Crystal & Space group & System & Theory & Remark & Result \\
\hline
Ba$_{2}$PdAu$_{3}$Zn$_{4}$ & P$\bar{4}$m2, no. 115 & Au-site Hg (Hg$_{\mathrm{Au}}$) (4-fold site), substitution level 1/12 & DFT-r2SCAN & - & substitution energy 0.70 eV \\
Sr$_{2}$AsI & R$\bar{3}$m, no. 166 & (11$\bar{2}$0) surface, film thickness 9.1 Å & HISS & - & calculated smallest direct gap 1.821 eV \\
LaNiGe & P6$_{3}$/mmc, no. 194 & (11$\bar{2}$0) surface, film thickness 4.1 Å & DFT-PBEsol & - & surface energy 1.37 J/m2 \\
LaZnAl & C2/m, no. 12 & (110) surface, film thickness 11.8 Å & DFT-PBEsol & - & surface energy 1.40 J/m2 \\
GaPSSe3 & P1 & Cl substituting for S, 1 in 6 & DFT-r2SCAN & - & net spin moment of the cell 1 μB; largest spin moment on one atom 0.251 μB \\
HfZrS$_{2}$Se$_{2}$ & Cm, no. 8 & - & HSE06+D3 & - & mean spacing of the layers 6.199 Å \\
Ra$_{2}$LuSbO$_{6}$ & Fm$\bar{3}$m, no. 225 & - & DFT-HSE06 & - & lattice constant a 8.444 Å \\
TaMoS2Te2 & Pm & sheet, 1 layer & HSE03 & doubtful & work function 4.97 eV \\